First-principles data

NaAgF2 [C2/m], (100) surface, 13.6 Å film by HSE06 hybrid DFT => electron affinity 3.23 eV
orthorhombic YBO₂Se [Cmc2₁, No. 36], (100) slab, d_slab = 11.2 Å by TASK => electron affinity 1.25 eV
monoclinic Hg₂Zn₂STe₃ [Cm, No. 8], (010) slab, d_slab = 4.3 Å by r2SCAN meta-GGA => electron affinity 3.43 eV
rhombohedral CaGeO₃ (calcium metagermanate) [R3̄, No. 148], (112̄0) slab, d_slab = 5.2 Å by HSE06 hybrid DFT => electron affinity 2.44 eV
CaAg2SiSe4 [I222], (100) surface, 7.0 Å film by r2SCAN meta-GGA => electron affinity 4.19 eV
monoclinic Sb₂Se₃ (diantimony triselenide) [P2₁/m, No. 11], (010) slab, d_slab = 8.0 Å by HISS => electron affinity 3.69 eV; vs experiment: Sb2Se3 (Pnma): electron affinity = 4.15 eV
PdP2S6 [C2], sheet, 3 layers by v2-sregTM => electron affinity 5.45 eV
tetragonal Sr₄SbTe₂Cl [I4/mmm, No. 139], (100) slab, d_slab = 13.0 Å by HSE06 hybrid DFT => electron affinity 2.25 eV
K₂VBr₆, slab cut parallel to the (111) plane, ≈12-Å-thick layer with the outermost K substituted by Rb, indices in the ordered crystal's lattice basis by HSE06 hybrid DFT (remark: doubtful) => electron affinity 4.98 eV
trigonal In₄P₃As [P3m1, No. 156], (112̄0) slab, d_slab = 10.5 Å by HSE06 hybrid DFT => electron affinity 3.78 eV
monoclinic ZrBrCl [P2₁/m, No. 11], isolated sheet, 1-layer slab by rVV10 => electron affinity 4.13 eV
double perovskite MgLa₂RhO₆, (010) slab, d_slab = 8.4 Å by HSE06 hybrid DFT (remark: doubtful: this k-mesh is coarse for a metal) => electron affinity 4.68 eV
Sr₂Sn, slab cut parallel to the (001) plane, thickness ≈ 10 Å by HISS => electron affinity 2.19 eV
orthorhombic HPN₂ [P2₁2₁2₁, No. 19], (100) slab, d_slab = 7.0 Å by HISS => electron affinity 3.31 eV
orthorhombic SrHOI [Pnma, No. 62], (010) slab, d_slab = 10.5 Å by PBEsol+D3(BJ) => electron affinity 1.24 eV
monoclinic GeO₂ (germanium(IV) oxide) [C2/m, No. 12], (001) slab, d_slab = 15.1 Å by HISS => electron affinity 4.78 eV